HgS (P63mc), +1.12% shear strain between [11-20] and [1-100]; Stillinger-Weber (force field); energy relative to the unstrained cell: 0.248 meV/atom; shear stress: 0.302 GPa
ordered Sn<sub>0.5</sub>Ge<sub>0.5</sub>Se, 2D sheet, +1% uniaxial strain along the shortest lattice vector; DFT (LDA); energy relative to the unstrained cell: 0.453 meV/atom; uniaxial stress, positive in tension: 0.344 N/m
IrMoO5 (Amm2), +1.5% biaxial strain in the (001) plane; MACE-MPA-0 (machine-learned potential); energy relative to the unstrained cell: 7.453 meV/atom; mean in-plane stress, positive in tension: 5.660 GPa
NbLi<sub>6</sub>AsO<sub>8</sub> (P2), uniaxial [010] strain of +3%, laterally clamped; PET-MAD-S 1.6+D3(BJ) (machine-learned potential); energy relative to the unstrained cell: 4.562 meV/atom; uniaxial stress, positive in tension: 5.362 GPa
TiWO<sub>4</sub> (Pmmm), under biaxial strain of +1.5% in the (100) plane; PET-OMAD-S (machine-learned potential); energy relative to the unstrained cell: 6.223 meV/atom; mean in-plane stress, positive in tension: 6.103 GPa
Zr<sub>3</sub>Te<sub>2</sub>S (R32), under biaxial strain of +1.6% in the (0001) plane; DFT (r2SCAN); energy relative to the unstrained cell: 5.662 meV/atom; mean in-plane stress, positive in tension: 2.500 GPa
Fe9PtPd2 (Cmmm), +5.4% shear strain between [100] and [010]; EAM (force field); energy relative to the unstrained cell: 1.980 meV/atom; shear stress: 0.906 GPa
AlCuCaSb<sub>2</sub> (P3m1), under biaxial strain of +0.75% in the (0001) plane; SevenNet-0 (machine-learned potential); energy relative to the unstrained cell: 0.820 meV/atom; mean in-plane stress, positive in tension: 0.642 GPa
anti-Ruddlesden-Popper Sr<sub>4</sub>Sb<sub>2</sub>O (I4/mmm), strained +2.25% in shear between [100] and [001]; PET-OMat-S (machine-learned potential); energy relative to the unstrained cell: 1.178 meV/atom; shear stress: 0.544 GPa
ε-iron monosilicide (P2<sub>1</sub>3), under biaxial strain of +1.6% in the (001) plane; DFT (r2SCAN); energy relative to the unstrained cell: 7.926 meV/atom; mean in-plane stress, positive in tension: 7.338 GPa
AlMgSe<sub>2</sub>I (P2/m), strained +5.4% in shear between [001] and [010]; TPSS; energy relative to the unstrained cell: 2.690 meV/atom; shear stress: 0.581 GPa
Co<sub>3</sub>Pt<sub>3</sub>Fe<sub>2</sub> (P4mm), under biaxial strain of +2.4% in the (001) plane; DFT-PBEsol (remark: doubtful); energy relative to the unstrained cell: 12.04 meV/atom
AlInO<sub>3</sub> (R32), under uniaxial strain of +3% in the [1-100] direction; DFT-PBEsol; energy relative to the unstrained cell: 6.970 meV/atom; uniaxial stress, positive in tension: 7.126 GPa
Si<sub>2</sub>GeP<sub>4</sub> (P2<sub>1</sub>/m), under uniaxial strain of +3% in the [001] direction; DFT-PBE; energy relative to the unstrained cell: 3.059 meV/atom; uniaxial stress, positive in tension: 1.132 GPa
ThCr2Si2-type Cu<sub>2</sub>BaS<sub>2</sub>, under uniaxial strain of -1% in the [100] direction; RPBE; energy relative to the unstrained cell: 0.705 meV/atom; uniaxial stress, positive in tension: -1.022 GPa
Sc<sub>2</sub>LuN<sub>3</sub> (Immm), uniaxial [001] strain of +2.4%, laterally clamped; DFT (r2SCAN); energy relative to the unstrained cell: 8.176 meV/atom; uniaxial stress, positive in tension: 9.467 GPa
AlGa<sub>5</sub>As<sub>6</sub> (Cm), +1% (001) biaxial strain, out-of-plane dimension fixed; DFT-PBE; energy relative to the unstrained cell: 2.154 meV/atom; mean in-plane stress, positive in tension: 1.440 GPa
ordered Sn<sub>0.75</sub>Si<sub>0.25</sub>C (P-43m), +1.6% (001) biaxial strain, out-of-plane dimension fixed; SevenNet-l3i5 (machine-learned potential); energy relative to the unstrained cell: 6.814 meV/atom; mean in-plane stress, positive in tension: 4.521 GPa
ordered Ba<sub>0.5</sub>Ca<sub>0.5</sub>TiO<sub>3</sub> (Imm2), under uniaxial strain of -1% in the [100] direction; DFT-PBE; energy relative to the unstrained cell: 0.926 meV/atom; uniaxial stress, positive in tension: -2.169 GPa
zincblende zinc oxide, under biaxial strain of -1.5% in the (110) plane; DFT (LDA); energy relative to the unstrained cell: 3.265 meV/atom; mean in-plane stress, positive in tension: -2.988 GPa
TmNaO<sub>2</sub> (I4<sub>1</sub>/amd), +3% (001) biaxial strain, out-of-plane dimension fixed; MACE-MPA-0 (machine-learned potential); energy relative to the unstrained cell: 20.38 meV/atom; mean in-plane stress, positive in tension: 7.522 GPa
SnSb<sub>2</sub>Te<sub>4</sub>, 2D sheet, +3% in-plane biaxial strain; PET-MAD-S 1.6 (machine-learned potential); energy relative to the unstrained cell: 9.802 meV/atom; mean in-plane stress, positive in tension: 2.125 N/m
γ-tungsten trioxide, under biaxial strain of +2% in the (001) plane; PET-OMat-S (machine-learned potential) (remark: doubtful); energy relative to the unstrained cell: 13.21 meV/atom; mean in-plane stress, positive in tension: 6.378 GPa
Sb4Se3S3 (Pmn21), -2.4% biaxial strain in the (010) plane, other dimensions held; PET-MAD-S 1.6+D3(BJ) (machine-learned potential); energy relative to the unstrained cell: 8.048 meV/atom; mean in-plane stress, positive in tension: -2.185 GPa
Ga<sub>2</sub>Co<sub>6</sub>Mn<sub>3</sub>Si (I4/mmm), under biaxial strain of -1% in the (001) plane; MACE-MPA-0 (machine-learned potential); energy relative to the unstrained cell: 1.415 meV/atom; mean in-plane stress, positive in tension: -1.924 GPa
MoTiH (Cm), -2.4% (100) biaxial strain, out-of-plane dimension fixed; MACE-MPA-0 (machine-learned potential); energy relative to the unstrained cell: 18.91 meV/atom; mean in-plane stress, positive in tension: -11.45 GPa
CuInP2Se6, sheet, -2% uniaxial strain along a shortest lattice vector; CHGNet 0.3.0 (machine-learned potential); energy relative to the unstrained cell: -14.02 meV/atom; uniaxial stress, positive in tension: 0.146 N/m
ordered In<sub>0.75</sub>Ga<sub>0.25</sub>P<sub>0.25</sub>As<sub>0.75</sub> (Pmm2), under uniaxial strain of +1.5% in the [100] direction; PET-OMat-S (machine-learned potential); energy relative to the unstrained cell: 1.453 meV/atom; uniaxial stress, positive in tension: 1.130 GPa
Cd4SSe2Te (P3m1), +1.5% biaxial strain in the (0001) plane; Stillinger-Weber (force field); energy relative to the unstrained cell: 3.997 meV/atom; mean in-plane stress, positive in tension: 1.485 GPa
GeSi<sub>2</sub>N<sub>4</sub> (Pm), strained +1.5% in shear between [010] and [100]; MACE-MPA-0 (machine-learned potential); energy relative to the unstrained cell: 0.689 meV/atom; shear stress: 1.309 GPa
NbMnLi<sub>2</sub>O<sub>4</sub> (Imma), +1.5% (010) biaxial strain, out-of-plane dimension fixed; MACE-MPA-0 (machine-learned potential); energy relative to the unstrained cell: 3.445 meV/atom; mean in-plane stress, positive in tension: 3.377 GPa
Ni<sub>8</sub>PtFe<sub>3</sub> (Pmmm), under biaxial strain of +3% in the (001) plane; MACE-MPA-0 (machine-learned potential); energy relative to the unstrained cell: 16.35 meV/atom; mean in-plane stress, positive in tension: 6.902 GPa